Task: estimate the r2SCAN result for triclinic Lu4Hf3O12 (space group P-1).
Answer: atomic volume 12.6 Å³ per atom

Q: What does r2SCAN+rVV10 give for tetragonal CaAg6Ge2 (space group P4/mmm)?
A: The bulk modulus B is 88 GPa.

Task: estimate the HSE06, of the electrons alone, at long wavelengths result for tetragonal CaDy2S4 (space group I-42d).
Answer: linear birefringence 0.003 and refractive index 2.562

Task: estimate the HSE06 result for monoclinic Ga8O5(BO4)(BO3)3 (space group Cm).
Answer: atomic volume 11.3 Å³ per atom

Task: estimate the r2SCAN result for a (2-1-16) slab of rhombohedral BiMg2FeO6 (space group R3) (remark: may be polar).
Answer: surface energy per unit area 1.13 J/m^2

Task: estimate the r2SCAN+U result for wolframite-type ZnMoO4.
Answer: lattice thermal conductivity along the a axis at 300 K from the Boltzmann transport equation with r2SCAN+U 3.74 W/m-K, lattice thermal conductivity along the b axis at 300 K (BTE, r2SCAN+U) 1.97 W/m-K, phonon thermal conductivity in the c direction at 300 K from the BTE with r2SCAN+U force constants 5.69 W/m-K, phonon thermal conductivity κph in the direction where it is highest, from the Boltzmann equation with r2SCAN+U at 300 K 5.73 W/m-K, MFP above which phonons contribute half of κL at 300 K from the Boltzmann transport equation with r²SCAN+U 7.2 nm and directionally averaged isotopically pure lattice thermal conductivity κ_lat at 300 K from the Boltzmann transport equation with r²SCAN+U 3.84 W/m-K

Task: estimate the anisotropic Eliashberg theory in r2SCAN result for tetragonal Ru4Rh5 (space group I4/mmm).
Answer: superconducting transition temperature from anisotropic Eliashberg theory in r2SCAN, including any correction for spin-orbit coupling 1.2 K

Q: What does r2SCAN+D4 give for CdP2 (space group P-3m1)?
A: The theoretical density is 4.45 g/cm3, the energy above the convex hull of competing phases is 303 meV/atom and the density of states at the Fermi energy is 0.16 per eV per atom.
As measured, CdP2 (tetragonal) has a density of 4.19 g/cm³.

Task: estimate the phonons at Γ and the response to a field (r2SCAN) result for tetragonal AgCuAl2S4 (space group I-4) (temperature: 600, bands: hse06, carriers: holes, doping: 19).
Answer: static dielectric constant used in AMSET 7.8 and polar phonon effective energy ħω_eff 49 meV

Task: estimate the ensemble Monte Carlo (on r2SCAN's valleys corrected by HSE06) result for tetragonal CuZn2AlS4 (space group I-42m).
Answer: electron drift velocity reduction from E_peak to 2E_peak 25 %, peak electron drift velocity 1.74 10⁷ cm/s, field strength at which the electron drift velocity rises to 90% of its maximum 55 kV/cm, electron mobility parallel to the electric field (Monte Carlo) 460 cm2/V·s, field strength at which the electron drift velocity vd peaks 75 kV/cm and average energy per electron in an electric field of 100 kV/cm 0.499 eV

Q: What does r2SCAN+rVV10 give for monoclinic Na2MgZr(PO4)2(SO4) (space group Cc)?
A: The atomic volume is 13.0 Å³ per atom.

Q: What does r2SCAN give for a (130) slab of orthorhombic LiMg2Ag2 (space group Cmcm)?
A: The surface energy per unit area is 0.90 J/m^2.